Formula, Symmetry, System, Method, Remark, Formation energy [eV]
cubic germanium nitride (Ge3N4), "I-43d, cubic", "neutral missing nitrogen atom, 28-site supercell, μ_N at the N-rich limit", PBE+D3(BJ), doubtful, 2.47